When an O atom (bonded to 2 In and 1 Ga; 3.89 Å from the defect) at an O vacancy holding one H (charge +1; as H on metal; the missing O was bonded to 1 In and 2 Ga; nearest metals Ga at 1.5 Å, Ga at 2.0 Å, In at 2.5 Å, In at 3.2 Å and Ga at 3.6 Å) in amorphous InGaZnO4 (cooled at 3 K/ps) is calculated with r2SCAN (remark: such values missed their lab check; a learned potential made the glass; includes a lasting rearrangement of the glass), the NQCC C_Q for ¹⁷O is 4.75 MHz and the quadrupole asymmetry parameter η is 0.49.
When an O atom (bonded to 3 In and 1 Ga at 2.04 to 2.24 Å) in amorphous In-Ga-O with In:Ga = 2:1 (defect-free, quenched sample 2) is calculated with r2SCAN with semicore states (remark: such values missed their lab check; a learned potential made the glass; the sign means little, as η is near 1), the NQCC C_Q for ¹⁷O is 2.29 MHz.
When an O atom (bonded to 2 In and 1 Ga; 3.90 Å from the defect) at interstitial H (charge +1; as a hydroxyl; nearest metals Zn at 2.3 Å, In at 2.5 Å, Zn at 2.6 Å, In at 2.6 Å and In at 2.8 Å) in amorphous In-Ga-Zn-O (In:Ga:Zn = 2:2:1) is calculated with r2SCAN (remark: such values missed their lab check; a learned potential made the glass), the NQCC C_Q for ¹⁷O is 3.01 MHz and the quadrupole asymmetry parameter η is 0.38.
When an O atom (bonded to 3 Ga; 3.04 Å from the defect) at an O vacancy (charge +2; the missing O was bonded to 4 Ga; nearest metals Ga at 1.9 Å, Ga at 2.1 Å, Ga at 2.4 Å, Ga at 2.6 Å and Ga at 3.1 Å) in amorphous Ga$_{2}$O$_{3}$ (a-Ga$_{2}$O$_{3}$) is calculated with r2SCAN (remark: such values missed their lab check; a learned potential made the glass), the NQCC C_Q for ¹⁷O is 5.83 MHz and the quadrupole asymmetry parameter η is 0.18.
We ran r2SCAN on an O atom (bonded to 1 In and 2 Ga at 1.84 to 2.11 Å) in amorphous In-Ga-O with In:Ga = 1:1 (defect-free, quenched sample 4) (remark: such values missed their lab check; a learned potential made the glass) and found that its NQCC C_Q for ¹⁷O is 6.74 MHz and its quadrupole asymmetry parameter η is 0.28.
When an O atom (bonded to 1 Ga and 3 Zn; 3.63 Å from the defect) at interstitial H (charge -1; as a hydroxyl; nearest metals Ga at 2.3 Å, Zn at 2.5 Å, Zn at 2.8 Å, Zn at 2.9 Å and Zn at 3.0 Å) in amorphous Ga-Zn-O with Ga:Zn = 1:1 is calculated with r2SCAN (remark: such values missed their lab check; a learned potential made the glass; metals trap two of the electrons, and in HSE06 such forms are almost never as stable as charge +1; includes a lasting rearrangement of the glass), the NQCC C_Q for ¹⁷O is -1.37 MHz and the quadrupole asymmetry parameter η is 0.63.
We ran LAK on r2SCAN geometries on an O atom (bonded to 3 Ga at 1.87 to 1.94 Å) in amorphous Ga-Zn-O with Ga:Zn = 1:2 (defect-free, quenched sample 1) (remark: such values missed their lab check; a learned potential made the glass) and found that its NQCC C_Q for ¹⁷O is 4.06 MHz.
When an O atom (bonded to 1 Ga and 2 Zn; 3.27 Å from the defect) at interstitial H (charge +1; as a hydroxyl; nearest metals Zn at 2.4 Å, Ga at 2.5 Å, Zn at 2.6 Å, Zn at 2.8 Å and Zn at 2.9 Å) in amorphous In-Ga-Zn oxide (In:Ga:Zn = 1:3:6) is calculated with r2SCAN (remark: such values missed their lab check; a learned potential made the glass), the NQCC C_Q for ¹⁷O is 5.45 MHz and the quadrupole asymmetry parameter η is 0.22.